First-principles data

Crystal  Space group  Theory  Result
Pt9NiMg2  P4/mmm  r²SCAN  log moment slope with log volume 2.12; hydrostatic bulk modulus 218 GPa
AgBa2AtO6  R-3  HSE  calculated band gap with spin-orbit coupling 0.00 eV
MgCd2ZnSe4  I-4  r2SCAN+rVV10  electron mass (in the ab plane) 0.15 m_e; electron mass (along c) 0.15 m_e
Cu3LaSi2  C2/m  r²SCAN  interband ε2 (3 eV) 13; interband ε2 (5 eV) 8.7
La8SbP3Te4  R-3m  r2SCAN+rVV10  formation energy -1.85 eV/atom
RuMnTiSb  F-43m  r²SCAN  mean Bader basin volume (Ti) 9.5 Å³; mean Bader basin volume (Mn) 12.8 Å³; mean Bader basin volume (Ru) 17.9 Å³; mean Bader basin volume (Sb) 17.8 Å³
C20H26O16Zn2  P-1  HSE  calculated least direct gap 3.73 eV; calculated band gap with spin-orbit coupling 3.69 eV
CdRb2Cl4  I4/mmm  r2SCAN+rVV10  electrons per atom (filled shells, Rb 4p) 6.0; band centre from the valence band top (filled shells, Rb 4p) -8.72 eV; electrons per atom (filled shells, Cd 4d) 10; band centre from the valence band top (filled shells, Cd 4d) -6.53 eV; electrons per atom (filled shells, Cl 3p) 5.7; band centre from the valence band top (filled shells, Cl 3p) -1.10 eV
Ca2Cu6P5  I4/mmm  r²SCAN  reflectance (450 nm) 43 %; reflectance (550 nm) 42 %; reflectance (633 nm) 37 %; reflectance (650 nm) 37 %
AlPt2Si  P4mm  r²SCAN  mean interband ε2 from 800 to 2500 nm 12
Mo3KS3  P6_3/m  HSE  calculated band gap 0.00 eV
CaNi2Sb2  C2/m  r²SCAN  wavelength (dip in reflectance) 450 nm; reflectance (dip in reflectance) 34 %